DFT results

With LDA, we obtain for MgTiIrIn (#216) a formation energy of -0.44 eV per atom.